DFT results

TiV2O4 in C2/m, temperature: 300, mass of: Ti, mass: 12.0 by Boltzmann equation in PET-OMat, on a structure that the potential relaxed and DFT didn't, with Ti's mass set to 12 (remark: without scattering by spins) → lattice thermal conductivity along b at 300 K by the Boltzmann equation in a learned potential, with one element's mass changed 12.23 W/(m K), lattice thermal conductivity along c at 300 K by the Boltzmann equation in a learned potential, with one element's mass changed 9.31 W/(m K)
Al2IrO6 in P4_2/mnm, temperature: 300, mass of: Al, mass: 45.0 by Boltzmann equation in PET-OMat, on a structure that the potential relaxed and DFT didn't, with Al's mass set to 45 (remark: without scattering by electrons or spins) → lattice thermal conductivity along b at 300 K by the Boltzmann equation in a learned potential, with one element's mass changed 25.00 W/(m K), lattice thermal conductivity along c at 300 K by the Boltzmann equation in a learned potential, with one element's mass changed 26.59 W/(m K)